Calculated properties

[ωB97M-V/SMD//B3LYP-D4 with 12 explicit outer waters] aqueous half-reaction [NiF(H2O)5]²⁺ + e⁻ ⇌ [NiF(H2O)5]⁺ (remark: the method's mean absolute error on like measurements is 0.19 V; a species may have a lower form): standard reduction potential on the SHE scale = 2.80 V